DFT results

(111)-oriented bixbyite In2O3 with a bare surface, surface In atom (bonded to 5 O, and to Cl of the adsorbate; 0.9 Å below the adsorbate-free surface's top heavy atom; one of 2 alike) beside reacted BCl3 (split into BCl2 (on O) and Cl (on In)), coverage 0.56 per nm² by HSE06 ΔSCF on r2SCAN+rVV10 geometries (remark: its lab check passed, but had no case like this; its calibration, in a metal, may not carry over; other products may be lower) → In 3d5/2 core ionization energy (relative to the vacuum level of the surface with no adsorbate, calibrated using one experimental peak) 449.67 eV
a shorted capacitor of monoclinic (P21/c) HfO2 (001) between Ir(110) electrodes, 8 cation planes thick, clamped to the polar phase's lattice, twofold axis a along the polar phase's long axis, fcc Ir strained to fit the film, abrupt single-domain model, planes counted from an interface, mean of both sides by r2SCAN+rVV10 (remark: not checked against measurements) → average cation Bader charge in cation layer 1 2.51 e, average cation Bader charge in cation layer 2 2.64 e, average cation Bader charge in cation layer 3 2.64 e, average cation Bader charge in cation layer 4 2.64 e
amorphous InZnO_x (In/Zn = 1/2), O atom (neighbours Zn at 1.98 Å (which has 4 O), Zn at 1.99 Å (4 O), Zn at 2.00 Å (4 O), In at 2.08 Å (5 O); 2.38 Å from the defect) at an O vacancy (charge +2; the missing O was bonded to 2 In and 2 Zn; nearest metals In at 2.4 Å, Zn at 2.5 Å, Zn at 2.7 Å, In at 2.8 Å and Zn at 2.9 Å) by HSE06 ΔSCF on r2SCAN geometries (remark: not checked against measurements; a learned potential made the glass; includes a lasting rearrangement of the glass; without the cell's charged background, about 0.2 eV higher per unit of positive charge) → O 1s core-level shift (CLS) from the mean O binding energy in the pristine film 0.15 eV
hydrogen interstitial defect in a-In-W-O, In/W = 14/1 by DFT-HSE06 (remark: a learned potential made the glass; not checked against measurements) → standard deviation over sites of the lowest single-hop barrier for proton transfer to another O, charge +1 0.24 eV
second intermediate in the aqueous cleavage of the Si-Ge bond of SiH(GeH3)(OH)-GeH3 (a cluster model of SiGe) by OH⁻ with N(CH3)4⁺, 3 further explicit waters, etchant at 1 mol/L, its parts already together, associative path; at this point: with the bond broken and a new group on the center by ωB97M-V/SMD//B3LYP-D4 → IAO-derived charge of the silicon center 1.28 e, IAO charge on the leaving Ge -0.40 e
gas-phase formation of SiH2ClCH3 and BH2CH3 from SiHCl(CH3)2 and BH3 via ligand exchange by ωB97X-D3(BJ) → Si-H bond length in the first product (bond formed by the reaction) 1.48 angstrom, BO_Mayer(Si–H) of the new bond in product 1 0.95, first product's Hirshfeld charge on silicon 0.35 e, d(B–C) of the new bond in the second product 1.56 angstrom, second-product Mayer bond order for the newly created B–C bond 1.16, net charge on B in the second product from Hirshfeld population analysis 0.18 e
beta-Ga2O3 in C2/m, Os on Ga's site, on the Ga site with 6 O neighbours at a mean 2.00 Å, net spin 2 μB at charge +1 and 1 μB at charge 0 by DFT-r2SCAN → generalised configuration coordinate offset ΔQ between the +1 and 0 charge states 1.25 amu^½ Å, largest shift in atomic position between the relaxed +1 and 0 charge states 0.09 angstrom
H-terminated diamond(100)-(2×1) with one H per dimer atom, etch step (*C)2(*CH)CH + O(g) → (*C)2(*CH)C• + OH(g) (O• taking H), 1.01 nm² cell by ωB97M-V//r2SCAN+rVV10 (remark: r2SCAN+rVV10 missed its lab check on barriers; a spin crossing wasn't calculated; no saddle was found; other bonds change too; semilocal DFT tends to lower or remove radicals' barriers) → effective barrier including desorption, defined as the largest rise from any state to a later state 0.92 eV